Simulation summary

A surface Ge atom (bonded to 3 Ge, and to Cl of the adsorbate; 0.5 Å below the adsorbate-free surface's top heavy atom) beside reacted BCl3 (split into BCl2 (on Ge) and Cl (on Ge)) on p(2×2) asymmetric-dimer reconstruction of clean Ge(100) (areal coverage of 0.78 per square nanometer) was studied in r2SCAN+rVV10 (remark: other products may be lower), where its min. Ge-Ge bond distance equals 2.46 angstrom, its longest Ge–Ge bond length equals 2.52 angstrom and its distance from surface Ge to the bonded Cl atom of the adsorbate equals 2.20 angstrom.